DFT results

According to PBEsol on HSE06 geometries, W on Zr's site in monoclinic ZrO2 in P21/c (charge +1, spin 1/2, about C1 symmetry, nucleus: O with 1 W at 2.09 Å and 3 Zr at 2.20 to 2.32 Å, 2.09 Å from the atom with the most spin) has a ¹⁷O A_iso of 1.11 MHz, an anisotropic ¹⁷O hyperfine coupling constant b (A∥ = a + 2b) of -5.49 MHz, an electric quadrupole interaction constant eQV_zz/h of O-17 of -2.43 MHz and an integrated spin magnetization in the atom's Voronoi volume of 0.045 electrons.